| Compound | Symmetry | System | Theory | Remark | Result |
|---|---|---|---|---|---|
| pristine Rh(111) | - | C atom (in CH3; bonded to 3 H, and to 2 Rh of the surface; one of 2 alike) of reacted SiMe3(NHSiMe3) (split into C4H13NSi2 (on Rh) and 2 × CH3 (on Rh)), 1.01 nm⁻² coverage | RPBE ΔSCF on r2SCAN+rVV10 geometries | its lab check passed, but had no case like this; other products may be lower | C 1s binding energy (referenced to the Fermi level, calibrated to one measured line) 284.02 eV |
| the gas-phase ion-pair formation e⁻ + CF3OCH3 → CF3⁻ + OCH3⁺ (rearranged) + e⁻ | - | parent molecule: methyl trifluoromethyl ether | CCSD(T)//ωB97X-D3(BJ) | not checked against measurements | thermochemical onset at 0 K 9.88 eV |
| monoclinic hafnium(IV) oxide | - | oxygen–hafnium divacancy (Vac_O–Vac_Hf), charge -1, spin 1/2, on the O site with 3 Hf at a mean 2.08 Å, about C1 symmetry, nucleus: Hf with 7 O at 2.04 to 2.26 Å, 4.6 Å from the atom with the most spin | r2SCAN on HSE06 geometries | this charge is never the stable one; the isotropic part lacks core polarization | ¹⁷⁷Hf isotropic hyperfine parameter a_iso 2.65 MHz; axial hyperfine constant b of hafnium-177 with A∥ = a + 2b 0.82 MHz |
| pair of neutral Y and Lu atoms in vacuum | - | lowest state found, V(r)/(Z_1Z_2e²/4πε_0r) | scalar-relativistic r2SCAN | not checked against measurements | screening function at an interatomic distance of 2.4 Å -3.33e-05; screening function at an interatomic distance of 2.6 Å -7.51e-05 |
| asymmetric grain boundary in MnP-type RhSi with boundary planes (1 -3 -1) and (-4 2 -1) and a misorientation angle of 78° | - | - | r²SCAN | a lower structure may exist | radius of the largest sphere containing no nuclei 2.39 angstrom |
| monoclinic (P21/c) HfO2 with Se on 6.25% of the anion sites | - | no external stress, supercell composition Hf₃₂O₆₀Se₄ | r2SCAN+rVV10 | - | effective coordination number of hafnium 6.1; mean bond length of hafnium atoms 2.128 angstrom; effective coordination number of oxygen 3.3; mean bond length of oxygen atoms 2.130 angstrom; effective coordination number of selenium 4.2; mean bond length of selenium atoms 2.689 angstrom |
| Rh₃P₂ | No. 115 | r2SCAN-optimized geometry | r2SCAN + spin-orbit coupling | the lattice has imaginary phonons at 295 K in one or more functionals | v_F (Fermi-surface average) 4.22 ×10⁵ m/s |
| monoclinic gallium sesquioxide | - | Te replacing O (Te_O), 3-fold Ga-coordinated O site, mean distance 1.91 Å, total magnetic moment 1 μB for q = +5 and 0 μB for q = +4 | r²SCAN | it has rearranged away from the named sites; one charge is never the lowest (negative U); the same atoms are lower as another defect; an unsure charge correction; from an extrapolated curve; such barriers missed their lab check, and real ones can be far lower | classical e⁻ capture barrier (CCD curve crossing, q_initial = +5) 0.62 eV |